Calculated properties

PBE predicts that ScZn2Se3F (space group P-6m2) has a calculated VBM–CBM gap of 0.99 eV.

In the lab, unstrained VB2 (P6/mmm) shows a band gap of 0 eV (a metal, no gap). PBE predicts that vanadium diboride (space group P6/mmm) (on the lattice of TiB2) has a calculated VBM–CBM gap of 0.00 eV.